We ran r2SCAN on orthorhombic CaLaAgSi3 (Fmmm, no. 69) and found that its shear modulus is 50.0 GPa, its Young's modulus is 124 GPa, its Poisson ratio is 0.24, its density is 4.65 g/cm³, its hydrostatic bulk modulus is 75.4 GPa and its universal anisotropy index is 0.29.

When rhombohedral Ni2Zn3 (R-3m, no. 166) is calculated with r2SCAN, the shear modulus is 53.6 GPa, the Young's modulus is 144 GPa, the Poisson ratio is 0.34, the density is 8.66 g/cm³, the hydrostatic bulk modulus is 150 GPa and the universal anisotropy index is 5.6.

When tetragonal La2SnO2 (I4/mmm, no. 139) is calculated with r2SCAN, the shear modulus is 31.6 GPa, the Young's modulus is 80.1 GPa, the Poisson ratio is 0.27, the density is 5.95 g/cm³, the hydrostatic bulk modulus is 56.2 GPa and the universal anisotropy index is 0.53.

We ran r2SCAN on tetragonal LaNiRhGe2 (P4/nmm, no. 129) and found that its shear modulus is 70.2 GPa, its Young's modulus is 179 GPa, its Poisson ratio is 0.27, its density is 8.38 g/cm³, its hydrostatic bulk modulus is 131 GPa and its universal anisotropy index is 0.16.

When triclinic C10H19NO6 (P1, no. 1) is calculated with r2SCAN+rVV10, the shear modulus is 8.9 GPa, the Young's modulus is 23.0 GPa, the Poisson ratio is 0.29, the density is 1.54 g/cm³, the hydrostatic bulk modulus is 16.2 GPa and the universal anisotropy index is 2.5.

Experimentally, LiLa3SnS7 (P63) has a density of 4.631 g/cm³ (hexagonal, calculated from X-ray cell). We ran r2SCAN on LiLa3SnS7 (P63) and found that its shear modulus is 26.2 GPa, its Young's modulus is 68.1 GPa, its Poisson ratio is 0.30, its density is 4.51 g/cm³, its hydrostatic bulk modulus is 54.6 GPa and its universal anisotropy index is 1.7.

We ran r2SCAN on orthorhombic IrCu2Al4 (Cmmm, no. 65) and found that its shear modulus is 94.6 GPa, its Young's modulus is 234 GPa, its Poisson ratio is 0.24, its density is 7.07 g/cm³, its hydrostatic bulk modulus is 149 GPa and its universal anisotropy index is 0.19.

We ran r2SCAN on orthorhombic Mo3Rh5 (Amm2, no. 38) and found that its shear modulus is 149 GPa, its Young's modulus is 381 GPa, its Poisson ratio is 0.28, its density is 11.7 g/cm³, its hydrostatic bulk modulus is 290 GPa and its universal anisotropy index is 0.07.

We ran r2SCAN on tetragonal Ca2Cu3GaGe4 (P-4m2, no. 115) and found that its shear modulus is 42.5 GPa, its Young's modulus is 109 GPa, its Poisson ratio is 0.28, its density is 5.93 g/cm³, its hydrostatic bulk modulus is 83.8 GPa and its universal anisotropy index is 0.05.

We ran r2SCAN+rVV10 on C4H5CoN9 (P21/c) and found that its shear modulus is 11.1 GPa, its Young's modulus is 29.4 GPa, its Poisson ratio is 0.32, its density is 2.03 g/cm³, its hydrostatic bulk modulus is 24.5 GPa and its universal anisotropy index is 2.4.

When YMg3Zn8 (R3m) is calculated with r2SCAN, the shear modulus is 41.2 GPa, the Young's modulus is 104 GPa, the Poisson ratio is 0.27, the density is 5.62 g/cm³, the hydrostatic bulk modulus is 74.5 GPa and the universal anisotropy index is 0.26.

When orthorhombic FeZn5 (Cmmm, no. 65) is calculated with r2SCAN, the shear modulus is 58.6 GPa, the Young's modulus is 149 GPa, the Poisson ratio is 0.27, the density is 7.91 g/cm³, the hydrostatic bulk modulus is 109 GPa and the universal anisotropy index is 0.40.

We ran r2SCAN on orthorhombic BaAg2TiS4 (I222, no. 23) and found that its shear modulus is 14.7 GPa, its Young's modulus is 39.3 GPa, its Poisson ratio is 0.34, its density is 4.54 g/cm³, its hydrostatic bulk modulus is 39.7 GPa and its universal anisotropy index is 0.43.

When Sc6Sb5Te (C2/m) is calculated with r2SCAN+rVV10, the shear modulus is 44.2 GPa, the Young's modulus is 110 GPa, the Poisson ratio is 0.25, the density is 5.54 g/cm³, the hydrostatic bulk modulus is 72.5 GPa and the universal anisotropy index is 0.90.

We ran r2SCAN on monoclinic Ca2CuGe2 (C2/m, no. 12) and found that its shear modulus is 44.3 GPa, its Young's modulus is 107 GPa, its Poisson ratio is 0.21, its density is 4.53 g/cm³, its hydrostatic bulk modulus is 60.9 GPa and its universal anisotropy index is 0.08.

We ran r2SCAN on monoclinic TaPd4In (C2/m, no. 12) and found that its shear modulus is 33.2 GPa, its Young's modulus is 92.6 GPa, its Poisson ratio is 0.39, its density is 12.4 g/cm³, its hydrostatic bulk modulus is 117 GPa and its universal anisotropy index is 19.